Simulation summary

reaction IrCp(CO)2* → Ir(CO)2* + (Cp)* on Ir(111) precovered with 7.4 O per nm², 1.61 nm² surface supercell; r²SCAN+rVV10//rev-vdW-DF2 (remark: the same calculation in rev-vdW-DF2 missed its lab check on clean surfaces' barriers; the barrier may be far too high, as the path may not begin at the reactant's lowest pose; DFT didn't follow the whole path; it binds differently on the clean surface); transition-state energy relative to that on the clean surface, both referenced to the gas phase 1.85 eV
the reaction CH3CH(CH3)OH* → CH3CH(CH2)OH* + H* on Mo(110) precovered with 10.7 CO per nm², 1.12 nm² cell; RPBE//rev-vdW-DF2 (remark: it binds differently on the clean surface); transition-state energy relative to that on the clean surface, both referenced to the gas phase 2.26 eV
HI* → H* + I* on CH2CHCH2-precovered Ru(0001) (2.9 CH2CHCH2/nm²), 1.02 nm² surface supercell; RPBE//rev-vdW-DF2 (remark: the clean surface's value is doubtful); transition-state energy relative to that on the clean surface, both referenced to the gas phase 0.40 eV